Computed values

Compound & Space group & Case & Functional & Remark & Spin-up minus spin-down electron count in the atom's Voronoi cell [electrons] \\
\hline
monoclinic HfO2 & P21/c & Ca on Hf's site next to interstitial H, charge 0, spin 1/2, about C1 symmetry, nucleus: Ca with 1 H at 2.18 Å and 7 O at 2.21 to 2.48 Å, part of the defect, 2.48 Å from the atom with the most spin & PBEsol on HSE06 geometries & this charge is never the stable one & 0.006 \\